Computed values

At the MS-PBEl level, rhombohedral ScGe2BiTe5 (R3m) shows a near-Fermi-level density of states (DOS, window half-width ≈ 0.4 eV) of 0.214 states/eV per atom.
At the r²SCAN level, IrGaO4 (I41md) shows a near-Fermi-level density of states (DOS, window half-width ≈ 0.4 eV) of 0.353 states/eV per atom.
According to GGA-PBEsol, tetragonal Ga3CuBa2Ge4 (P-4m2) has a near-Fermi-level density of states (DOS, window half-width ≈ 0.4 eV) of 0.316 states/eV per atom.
According to GGA-PBEsol, Ta substituting for Fe in FePt3 (P4/mmm) (1 in 8) has a near-Fermi-level density of states (DOS, window half-width ≈ 0.4 eV) of 0.901 states/eV per atom, a spin polarization near the Fermi level of -3.83 %, a total magnetization of the cell of 4.748 Bohr magnetons and a largest atomic spin magnetic moment of 3.333 Bohr magnetons.
At the GGA-PBEsol level, a neutral Co-on-Ag antisite in Co2AgAl2 (R3m) (35-atom cell) shows a near-Fermi-level density of states (DOS, window half-width ≈ 0.4 eV) of 0.896 states/eV per atom, a spin polarization near the Fermi level of -40.62 %, a total magnetization of the cell of 12.85 Bohr magnetons and a largest atomic spin magnetic moment of 1.501 Bohr magnetons.
According to OFR2, rutile IrO2 has a near-Fermi-level density of states (DOS, window half-width ≈ 0.4 eV) of 0.475 states/eV per atom.
At the r2SCAN+rVV10 level, monoclinic Mn2La2CGe2 (C2/m) shows a near-Fermi-level density of states (DOS, window half-width ≈ 0.4 eV) of 0.871 states/eV per atom.
At the r²SCAN level, monoclinic Ni5FeB4 (C2/m) shows a near-Fermi-level density of states (DOS, window half-width ≈ 0.4 eV) of 0.433 states/eV per atom, a spin polarization near the Fermi level of -16.45 % and a largest atomic spin magnetic moment of 2.210 Bohr magnetons.